r2SCAN run on Pd2Al3 (space group P-3m1, No. 164), free-standing [10-10] NW (diameter 0.74 nm), Al12Pd8 per period, 20 atoms in total finished: proportion of bulk bonds up to 3.08 Å long missing from the unrelaxed as-cut structure = 32 %, proportion of under-coordinated atoms in the unrelaxed, as-cut geometry = 90 %
DD-PBE0 on HSE06 geometries run on alpha-Al2O3, Hf_{Al}–Si_{Al} pair, charge -1, spin 1/2, about C3 symmetry, nucleus: Al with 6 O at 1.85 to 1.98 Å, 4.69 Å from the atom with the most spin, mean of 3 alike (remark: this charge is never the stable one) finished: quadrupole coupling constant C_Q(²⁷Al) = 2.34 MHz, Voronoi atomic spin population ρ = 0.002 electrons
rev-vdW-DF2//r2SCAN+rVV10 run on hydroxylated monoclinic HfO2(-111) with 2.3 terminal OH, 2.3 bridging OH and 2.3 H2O per nm², reaction O-H* + MgCp2 → O-Mg(C5H5)* + CpH (first ligand exchange), surface cell area 1.31 nm² (remark: not checked against measurements) finished: E_rxn (separated products vs. separated reactants) = -1.30 eV, energy of the adsorbed products relative to the separated reactants, before desorption = -1.50 eV, desorption energy of the gaseous product = 0.20 eV
PW6B95-D3(BJ)//ωB97X-D3(BJ) run on gas-phase reaction HfCp2Cl2 + HOSiH2OSiH2OH → Hf(OSiH2OSiH2OH)CpCl2 + CpH, second reactant: a molecular model of a pair of neighbouring silanols; surface modeled: silica (remark: not checked against measurements; the new group bends back onto the metal, which a surface may not allow) finished: ΔH of reaction at 298 K = -28.2 kJ mol⁻¹
ωB97M-V//r2SCAN+rVV10 with a CCSD(T) cluster correction run on α-cristobalite SiO2(101) with 4.9 Q3 silanols (single Si-OH) per nm², reaction O-SiH(NMe2)2* + NH3 → O-SiH(NH2)(NMe2)* + HNMe2 (co-reactant's ligand exchange; following O-H* + SiH(NMe2)3 → O-SiH(NMe2)2* + HNMe2; the grafted Si is bonded to one O of the surface), surface cell area 1.63 nm² (remark: r2SCAN+rVV10 missed its lab check on barriers; a higher saddle may lie on the way; the saddle covers only a later part of the step; the saddle covers only part of the step; the saddle may be that of another motion) finished: E_rev‡, largest minimum-to-saddle rise = 0.58 eV
RPBE on rescaled rev-vdW-DF2 geometries run on arsenic incorporated at one Si lattice site 5.6 Å beneath the ZrSi2(021) surface (Si-terminated), b > a > c (remark: the same calculation in rev-vdW-DF2 missed its lab check on pure metals) finished: formation energy of substitutional As at the Si site relative to AsH3(g) − 3/2 H2(g) and Si(s) = -0.21 eV
HSE06 on r2SCAN geometries run on amorphous In-Ga-Zn oxide (In:Ga:Zn = 2:3:1), In atom (bonded to 6 O at 2.08 to 2.40 Å), defect-free, quenched sample 7 (remark: such values missed their lab check, which had only other elements; a learned potential made the glass) finished: quadrupole coupling constant C_Q of ¹¹⁵In = 197 MHz
optB88-vdW//rev-vdW-DF2 run on SiH3SiH2–H bond-breaking step Si2H6* → SiH3SiH2* + H* on Ni-terminated δ-Ni2Si(100) (b < a < c) with 13.4 Si nm⁻² preadsorbed, 1.05 nm² surface supercell (remark: not checked against measurements; the surface itself rearranges) finished: reaction energy at infinite separation of the adsorbed species = -1.27 eV
r2SCAN run on amorphous indium-gallium oxide (1:1 In:Ga), Ga atom (bonded to 5 O at 1.89 to 2.19 Å), defect-free, melt-quenched sample 8 (remark: such values missed their lab check; a learned potential made the glass) finished: C_Q(⁷¹Ga) = -20.2 MHz, η_Q = 0.34
HSE06 run on inverse spinel Zn2SnO4 (space group P4122, No. 91), As_{O} center, Wyckoff site 8d, coordinated by 3 Zn and 1 Sn at an average distance of 2.04 Å, chemical potentials fixed at their pure-element values (remark: a lower state may be missing; not checked against measurements) finished: formation energy with the Fermi level at midgap = 4.52 eV, energetically most favorable charge state, Fermi level halfway between VBM and CBM = 5 e, E_f(q = +5, E_F = E_VBM) = -3.76 eV, E_f(q = +1, E_F = E_VBM) = 3.76 eV, E_f(q = 0, E_F = E_VBM) = 6.08 eV, E_f(q = -1, E_F = E_VBM) = 8.99 eV
HSE06 run on zinc-blende SiC, B_{Si}–C_{Si} pair, 3C polytype, charge 0, spin 1/2, about Cs symmetry, nucleus: Si with 4 C at 1.87 to 1.91 Å, 1.91 Å from the atom with the most spin, mean of 2 alike (remark: the isotropic part lacks core polarization) finished: Fermi-contact hyperfine coupling a for silicon-29 = 30.5 MHz, anisotropic ²⁹Si hyperfine constant b (A∥ = a + 2b) = 0.87 MHz
PBEsol (partly with r2SCAN force constants) + T-matrix and Boltzmann transport run on wurtzite GaN, Zn_{i} center, direction-averaged, at a neutral defect density of 1e20 cm^-3 (remark: the same calculation in r2SCAN missed its lab check) finished: lattice thermal conductivity (LTC) at T = 200 K = 139 W/(m·K), lattice thermal conductivity (LTC) at T = 400 K = 75.0 W/(m·K), lattice thermal conductivity (LTC) at T = 600 K = 54.3 W/(m·K)
PBEsol on HSE06 geometries run on beta-Si3N4, Se_{N} center, charge -2, spin 1/2, on the N site with 3 Si at a mean 1.74 Å, about C1 symmetry, nucleus: Si with 4 N at 1.71 to 1.74 Å, 3.02 Å from the atom with the most spin (remark: this charge is never the stable one) finished: Voronoi atomic spin population ρ = 0.018 electrons
HSE06 on r2SCAN geometries run on amorphous gallium-zinc oxide (1:5 Ga:Zn), O atom (bonded to 4 Zn at 1.95 to 2.14 Å), defect-free, melt-quenched sample 5 (remark: such values missed their lab check; a learned potential made the glass) finished: C_Q(¹⁷O) = 1.63 MHz
r2SCAN run on fluorite CaF2, O_{F}–O_{F} pair, charge +1, D2h symmetry, local vibrational mode: the highest of 2, mainly a stretch of O-O finished: harmonic wavenumber = 1184 cm^-1, ω_harm (¹⁸O substituted for ¹⁶O at both defect O atoms) = 1116 cm^-1
HSE06 (partly with r2SCAN force constants) + T-matrix and Boltzmann transport run on zincite (ZnO), Sr_{Zn} center, 1 × 10²⁰ neutral defects per cubic centimeter (remark: the same calculation in r2SCAN missed its lab check) finished: ⟨τ_ph-def⁻¹⟩ at 1.5 THz (mass difference only) = 0.11 ns⁻¹, ⟨τ_ph-def⁻¹⟩ at 2 THz (mass difference only) = 0.47 ns⁻¹, ⟨τ_ph-def⁻¹⟩ at 3 THz (mass difference only) = 6.9 ns⁻¹, ⟨τ_ph-def⁻¹⟩ at 4 THz (mass difference only) = 6.7 ns⁻¹
RPBE//rev-vdW-DF2 run on Hf(cyclo[CCHCHCHCH])(N(CH3)2)3 adsorbed on Si-terminated HfSi(210) (axes b < c < a) (remark: the same calculation in rev-vdW-DF2 missed its lab check; an adsorbate's ring lies on the surface, and has nearly left its metal) finished: reaction energy to form it from solid hafnium and gaseous CH4, NH3 and H2 = 11.63 eV
HSE06 ΔSCF on r2SCAN geometries run on amorphous oxide with a metal composition of In:Ga:Zn = 2:1:2, Zn atom (neighbours O at 1.98, 2.00 and 2.00 Å; H at 1.65 Å; nearest metal In at 2.94 Å; 1.65 Å from the defect) at interstitial H (charge -1; as H on metal; nearest metals Zn at 1.7 Å, Ga at 2.0 Å, Zn at 2.0 Å, Ga at 3.1 Å and Zn at 3.2 Å) (remark: not checked against measurements; a learned potential made the glass; usually not the lowest form at this charge; without the cell's charged background, about 0.2 eV higher per unit of positive charge) finished: Zn 2p XPS binding energy shift vs. the mean over Zn atoms in the defect-free film = 0.16 eV
r2SCAN-D4/SMD//B3LYP-D4 run on aqueous silicon–hydrogen bond oxidation in the SiH(SiH3)(OH)–H cluster model of Si with peracetic acid as the oxidizing agent, 1 M etchant, +3 explicit H2O, multi-step oxidation (remark: this method missed its lab check; in ωB97M-V/SMD it lies below a neighboring minimum, so is no barrier from that side) finished: ΔG_TS1 vs. isolated reactants (Si–O bond making plus 2 H transfers, T = 25 °C) = 54.4 kJ mol⁻¹
optB88-vdW//rev-vdW-DF2 run on CH3OH on Cp-precovered Ru(0001) (1.3 Cp/nm²), 1.59 nm² surface supercell (remark: the same calculation in rev-vdW-DF2 missed its lab check on clean surfaces) finished: adsorption energy E_ads (negative = bound) = -0.72 eV
transition-state theory on RPBE run on one Cu adatom at the triangular-microfaceted B step of the Ni(111) surface (remark: the same calculation in r2SCAN+rVV10 missed its lab check on barriers) finished: hopping rate per path along the step edge, at its foot, at 25 °C = 8.3e+06 s⁻¹, hopping rate per path along the step edge, at its foot, at 100 °C = 1e+08 s⁻¹, hopping rate per path along the step edge, at its foot, at 250 °C = 1.7e+09 s⁻¹, hopping rate per path along the step edge, at its foot, at 400 °C = 8.4e+09 s⁻¹
RPBE + harmonic transition-state theory on rescaled rev-vdW-DF2 geometries and vibrations run on outward migration of oxygen at the Si/Ti-terminated (210) surface of TiSi, axes b < c < a, the most weakly bound atom of an adsorbed layer of 5.1 O atoms/nm² (5 per cell), with the others left on the surface, from its most stable site up to 2.15 Å deep to that on the surface (remark: not checked against measurements; the saddle leads to a state with a displaced host atom) finished: common logarithm of the first-order rate constant (s⁻¹) at 200 °C = 7.6, common logarithm of the first-order rate constant (s⁻¹) at 300 °C = 8.5, common logarithm of the first-order rate constant (s⁻¹) at 400 °C = 9.2
HISS run on an interstitial N2 molecule in amorphous InGaZnO4 (cooled at 3 K/ps) (remark: a learned potential made the glass; not checked against measurements; a lower hop is often missed; one hop doesn't show how mobile it is) finished: standard deviation of the lowest single-hop N2 migration barrier over void-adjacent sites in charge state 0 = 0.75 eV
HSE06-D3(BJ)//r2SCAN+rVV10 run on α-AlF3(01-12) at the hexacoordinated surface site, reaction Al(tfac)2* + F* → Al vacancy + AlF(tfac)2(g) (tfac = trifluoroacetylacetonate) at a top Al atom (originally bonded to 6 F), surface unit cell of 1.92 nm² (remark: not checked against measurements; a state may be metastable) finished: E_des of the etch product = 5.14 eV